First-principles data

crystal & space group & theory & m_e* [m_0] \\
\hline
tetragonal BaCaHfSnO6 & I-4, No. 82 & PBE & 0.40 \\